DFT results

## ordered Mg0.8Cd0.2S (space group No. 119), cadmium on the sulfur site, Wyckoff position 4f (0, 0.5, 0.05)
r2SCAN with HSE06 band edges results
unpaired-electron count n_unp at a net charge of +3: 1
unpaired-electron count n_unp at a net charge of +2: 0.00
unpaired-electron count n_unp at a net charge of +1: 1
unpaired-electron count n_unp at a net charge of 0: 0.00
unpaired-electron count n_unp at a net charge of -1: 1

## Cs3IO5 (space group No. 63), sulfur at the oxygen position, 8g site at (0.19, 0.75, 0.25)
r2SCAN with HSE06 band edges results
remark: further charges may be stable
unpaired-electron count n_unp at a net charge of +1: 1
unpaired-electron count n_unp at a net charge of 0: 0.00

## (010) VZrO4 surface (space group No. 12), VZrO4 termination above VZrO4
r2SCAN+U results
E − E_VBM of occupied surface states: 0.26 eV
scalar surface stress ½ Tr f (positive if tensile): 1.9 N/m

## (0001) Co3CeB2 surface (space group No. 191), a half layer of CeB2 termination above 3 Co
r2SCAN meta-GGA results
scalar surface stress ½ Tr f (positive if tensile): 1.4 N/m

## ZnAgPO4 (space group No. 14), silver self-interstitial
r2SCAN with HSE06 band edges results
ZPL for capture of a valence-band hole (initial charge state 0): 2.76 eV
reorganisation energy λ for hole capture by a centre of charge 0: 0.79 eV
average phonon energy for hole capture in charge state 0: 44 meV
classical energy barrier for hole capture by multiphonon emission at charge 0: 1.22 eV
peak photon energy emitted if hole capture by the 0 charge state is radiative: 1.97 eV
photoluminescence linewidth at 300 K for recombination of a valence-band hole with the defect in charge state 0: 0.53 eV

## CdI2-type ZrSe2, bromine at the selenium position, defect formation energy minimized over growth conditions
r2SCAN+rVV10 with HSE06 band edges results
remark: further charges may be stable
defect formation energy with E_F halfway between the VBM and CBM: -0.28 eV

## C54 TiSi2, vacancy-mediated phosphorus diffusion on the silicon sublattice
r2SCAN meta-GGA results
barrier to migration in the [1 0 0] direction: 0.90 eV
energy of the highest saddle point for an impurity jump: 0.34 eV
activation barrier for migration along the (0 0 1) plane (upper bound): 1.04 eV
upper bound to the energy barrier for migration in three dimensions: 1.05 eV

## FeCoAl2 (space group I4/mmm), (101) surface, ending in half a plane of Fe over Al
r2SCAN meta-GGA results
outward shift δz of outer Fe atoms with respect to mid-slab: -0.22 Å

## (100) Ag2GeO3 surface (space group No. 36), AgO termination above GeO, from the bulk band edges
HSE06 hybrid DFT results
conduction band minimum below the vacuum level: 5.2 eV

## GeSiS3 (space group No. 14), gallium at the germanium position
r2SCAN+rVV10 with HSE06 band edges results
(0/+) level relative to the valence band maximum: 1.12 eV
(0/+) level's depth below the conduction band minimum: 1.78 eV
(−/0) level relative to the valence band maximum: 1.39 eV
(−/0) level's depth below the conduction band minimum: 1.51 eV

## TiO2, N migration by the interstitial mechanism, rutile, charge +3
RPA+ on r2SCAN's orbitals results
remark: this method missed its lab check
migration energy for three-dimensional diffusion: 0.94 eV

## CaTaO2N (space group Pmc21), (010) surface, ending in 2 O over O
r2SCAN meta-GGA results
outward shift δz of outer O atoms with respect to mid-slab: -0.24 Å

## (100) La2Ca3Si4 surface (space group No. 14), Si termination above La, from the bulk band edges
r2SCAN meta-GGA results
conduction band minimum below the vacuum level: 4.2 eV

## LiSm2OsO6 (space group P21/c), (011) surface, ending in half a plane of Li over O, from the bulk band edges
HSE06 hybrid DFT results
remark: 4f levels left out
conduction band minimum below the vacuum level: 2.3 eV

## ordered CdTe0.25Se0.75 (space group No. 25), tellurium self-interstitial
HSE06 hybrid DFT results
remark: further charges may be stable
(0/2+) level relative to the valence band maximum: 0.56 eV
(0/2+) level's depth below the conduction band minimum: 0.72 eV

## Y3Al5O12, Co migration by the interstitial mechanism, garnet, charge 0, unpaired electrons: 1
r2SCAN meta-GGA results
remark: this method missed its lab check
migration energy for three-dimensional diffusion: 0.33 eV